DFT results

We ran HSE on the (100) face of ordered Hf0.5Ti0.5O2 in I-4m2, tetragonal (7.8 Å thick) and found that its ionization energy is 7.9 eV.
When a freestanding sheet of HfZr2Se6 is calculated with HSE, the ionization energy is 6.0 eV.
We ran GGA-PBEsol on the (100) face of Si2CN4 in Aea2, orthorhombic (8.3 Å thick) and found that its ionization energy is 6.6 eV.
We ran HSE06@PBE on the (110) face of chalcopyrite magnesium silicon nitride (4.9 Å thick) and found that its ionization energy is 5.9 eV.